Calculated properties

crystal & system & theory & remark & log10 of the net turnover frequency in s⁻¹ at 150 °C, neglecting competing reactions & log10 of the net turnover frequency in s⁻¹ at 250 °C, neglecting competing reactions & log10 of the net turnover frequency in s⁻¹ at 350 °C, neglecting competing reactions \\
\hline
methylated amorphous SiO$_2$ with 2.8 × 10¹⁴ Si-CH$_3$/cm² and 1.4 × 10¹⁴ OH/cm² (SiOCH model) & reaction Ru(dmbd)(CO)3 → Ru(dmbd)(CO)2* + CO (Ru(dmbd)(CO)3 = tricarbonyl(2,3-dimethylbutadiene)ruthenium) at a full inhibitor layer of (dimethylamino)trimethylsilane (bound by SiMe3(NMe2) + H* → SiC3H9* + C2H7N; 0.7 per nm²), surface cell area 1.45 nm², p = 10 Pa & transition-state theory on HSE06-D3(BJ)//r2SCAN+rVV10 & not checked against measurements; a product has no bond to the surface, and might desorb; from a constrained structure, not a true saddle; one patch of a glass that a learned potential made; the slab may have a lower form; with estimated vibrations & -17.5 & -14.5 & -12.4 \\